First-principles data

RPBE gives S at the Σ3 (112)[1-10] symmetric tilt grain boundary of bcc Mo (area per solute atom of 0.73 nm²) (remark: the same calculation in r2SCAN missed its lab check) a segregation energy at the most stable site, relative to a substitutional site in bulk Mo (negative = favorable segregation) of -0.54 eV.